Simulation summary

HSE06 (partly with r2SCAN force constants) + T-matrix and Boltzmann transport predicts that the Y_C defect in beta-SiC (charge +3, Y relaxed off the site, no free-carrier scattering, 1e20 defects/cm³) (remark: the same calculation in r2SCAN missed its lab check on dopants that give free carriers; from a small supercell, whose images affect the defect strongly) has an average phonon-defect relaxation rate 1/τ at 2 THz, mass mismatch only of 0.59 ns⁻¹, an average phonon-defect relaxation rate 1/τ at 3 THz, mass mismatch only of 4.2 ns⁻¹, an average phonon-defect relaxation rate 1/τ at 4 THz, mass mismatch only of 23 ns⁻¹, an average phonon-defect relaxation rate 1/τ at 6 THz, mass mismatch only of 320 ns⁻¹, an average phonon-defect relaxation rate 1/τ at 8 THz, mass mismatch only of 100 ns⁻¹ and an average phonon-defect relaxation rate 1/τ at 12 THz, mass mismatch only of 65 ns⁻¹.